Simulation summary

Q: What does PBEsol give for BaSrNiGa (space group R3m, No. 160) (under 2 GPa) (remark: without LO-TO splitting)?
A: The ω_max(Γ) is 213 cm^-1.

Task: estimate the r2SCAN+D3(BJ) result for Nb4Si3GeTe4 (space group I-42m).
Answer: lowest zone-center optical phonon frequency (negative if imaginary) 75.11 cm^-1

Q: What does PBEsol give for PtAgCu2 (space group Cmmm, No. 65)?
A: The ΔHf is -0.07 eV per atom.

Q: What does HSE06 give for YFeOSe2 (space group C2/m) (remark: doubtful: the cell isn't fully relaxed)?
A: The mean density of states in a window of roughly ±0.4 eV centred on EF is 0.152 states/eV per atom, the spin polarization near EF is 68.84 % and the max. atomic spin moment ms is 3.380 μ_B.

Task: estimate the r2SCAN result for ordered Ba0.5Sr1.5MgSb2 (space group Cm, No. 8).
Answer: calculated density 4.363 g/cm3, average nearest-neighbor distance ⟨dNN⟩ 3.069 angstrom, a 17.77 angstrom, unit-cell parameter b 4.793 angstrom, c-axis lattice parameter 8.366 angstrom and cell angle beta (conventional cell) 90.47 degrees

Task: estimate the optB88-vdW result for TiGe (space group Cmcm) (on the lattice of ZrGe).
Answer: mean density of states in a window of roughly ±0.2 eV centred on EF 0.799 states/eV per atom and average electron speed at the Fermi level 2.420 10⁵ m/s

Q: What does PBEsol give for Ga6As5Sb (space group P3m1, No. 156) (remark: without LO-TO splitting)?
A: The ω_max(Γ) is 264 cm^-1.

Q: What does HSE12 give for Ag3SbO4 (space group P-43n, No. 218) (remark: doubtful)?
A: The theoretical minimum direct energy gap is 1.320 eV.